{"formula": "bare Ru(0001)", "case": "surface Ru atom (bonded to 9 Ru, and to N and Ti of the adsorbate; 0.1 Å above the adsorbate-free surface's top heavy atom; one of 2 alike) beside the adsorbed product of the step Ti(NMe2)4 → Ti(NMe2)3* + NMe2*, coverage 0.99 per nm²", "xc": "r²SCAN+rVV10", "remark": "the product may have lower forms", "shortest Ru-Ru bond distance [Å]": 2.64, "largest bond length d(Ru–Ru) [Å]": 2.86, "surface–adsorbate Ru–N bond length [Å]": 2.18, "surface–adsorbate Ru–Ti bond length [Å]": 2.72}